Calculations on Cs2CrOF3 [P21/m] with r2SCAN+rVV10 yield a volume of 18.5 Å³ per atom.